Ca(VO)2(PO4)2 (Fdd2), calculated at 600 K by r2SCAN+U -> lattice thermal conductivity (a) 2.1 W/(m K), lattice thermal conductivity (b) 1.9 W/(m K), lattice thermal conductivity (c) 2.8 W/(m K)
BaUO2(PO4)F (P2_1/c) by r2SCAN meta-GGA (remark: without LO-TO splitting) -> highest zone-center phonon frequency 1142 cm⁻¹